Q: What does ωB97X-D3(BJ) give for an intermediate of the gas-phase ligand exchange Ta((CH3)3CN)(N(CH3)2)3 + AlH3 → TaH((CH3)3CN)(N(CH3)2)2 + AlH2(N(CH3)2) (singlet state, after bond formation but before bond cleavage)?
A: The Ta–N distance (bond broken in the reaction) is 2.18 Å, the tantalum-nitrogen bond order from Mayer analysis for the bond that the reaction breaks is 0.59, the Al–H distance (bond broken in the reaction) is 1.65 Å, the aluminum-hydrogen bond order from Mayer analysis for the bond that the reaction breaks is 0.62, the d(Ta–H) for the bond formed by the reaction is 2.18 Å and the MBO of the Ta–H bond that forms in the reaction is 0.27.

Task: estimate the ωB97X-D3(BJ) result for gaseous Ta(NtBu)(OH)⁺ (doublet, cation of: (tert-butylimido)(hydroxo)tantalum).
Answer: Ta–N distance 1.717 Å, Ta–O distance 1.836 Å and angle between the Ta–N and Ta–O bonds 107 deg